Computed values

| Crystal | Space group | System | Theory | Remark | Result |
|---|---|---|---|---|---|
| WPt2S6 | C2/m | - | SCAN+rVV10 | - | V/N 19.6 Å^3/atom |
| GaBAs2 | P3m1 | -1.2% isotropic strain within the (0001) plane | r2SCAN | - | theoretical E_g (direct) 0.567 eV |
| BaIrRhP2 | I-4m2 | - | PBEsol | without LO-TO splitting | top zone-centre optical mode 417 1/cm |
| CsRbS2 | Pmc21 | - | MGGAC | - | CBM effective mass 1.42 m₀ |
| Mg2Cd2SeS3 | P1 | - | BLYP | - | theoretical E_g (direct) 1.534 eV |
| CaAg2In | P4/mmm | - | GAM | - | theoretical band gap E_g 0.00 eV |
| Mg2BC2 | I4/mmm | - | r2SCAN | - | formation energy per atom 0.05 eV per atom |
| LiAuAl2S4 | I-4 | - | DSH | - | theoretical band gap E_g 3.79 eV |
| ScCoSi | P4/nmm | - | HSE06 | - | electronic DOS in a window of about ±0.2 eV centered on the Fermi energy 0.294 states/eV per atom |
| HgCd2S3 | I-4m2 | - | r2SCAN | without LO-TO splitting | top zone-centre optical mode 283 1/cm |
| Y2Cl2I3Br | P1 | - | r²SCAN+rVV10 | - | theoretical E_g (direct) 3.477 eV |
| SiH3Br | Cmc21 | pressure: 4 GPa | PBEsol+D3 | - | lowest optical-branch frequency at the BZ center (negative for an imaginary mode) -107.5 1/cm |